Calculated properties

Crystal; Symmetry; Case; Method; Remark; S (600 K, doping 1e+18 cm⁻³) [uV/K]; S (600 K, doping 1e+19 cm⁻³) [uV/K]; S (600 K, doping 1e+20 cm⁻³) [uV/K]; S (600 K, doping 1e+21 cm⁻³) [uV/K]
barium strontium titanium oxide BaSrTiO4; I4mm, tetragonal; n-type carriers; HSE06 + SOC; -; -600; -402; -204; -40
Ba2GeSe4; P2_1/m, monoclinic; n-type carriers; r2SCAN + SOC; -; -571; -376; -197; -52
Y3CuGeS7; P6_3, hexagonal; hole-type charge carriers; HSE06 + SOC; -; 656; 458; 263; 90
ordered Mg0.5Cd0.5Te0.5Se0.5; R3m, rhombohedral; hole-type charge carriers; HSE06 + SOC; -; 524; 327; 144; 41
2H-MoS2; P63/mmc; electrons; HSE06 + SOC; -; -680; -482; -287; -122
SrAl2(PO4)2F2; P2_12_12_1, orthorhombic; n-type carriers; r2SCAN + SOC; -; -532; -336; -152; -39
ordered Mg0.25Hg0.5Cd0.25S; I-42m, tetragonal; hole-type charge carriers; HSE06 + SOC; -; 687; 489; 296; 129
Rb-Li-Al-Bi compound Rb2LiAlBi2; Ibam, orthorhombic; hole-type charge carriers; HSE06 + SOC; -; 492; 304; 116; 53
γ-TeO2; P212121; electrons; r2SCAN + SOC; -; -627; -429; -240; -91
wolframite-type GaTaO4; -; n-type carriers; r2SCAN + SOC; -; -691; -494; -302; -141
scandium aluminum fluoride ScAlF6; Fm-3m, cubic; n-type carriers; r2SCAN + SOC; The electrons are so heavy that they may hop rather than move in bands, which the calculation assumes; -912; -713; -515; -316
Ba3TeS2; P-3m1; electrons; r2SCAN + SOC; -; -590; -393; -203; -60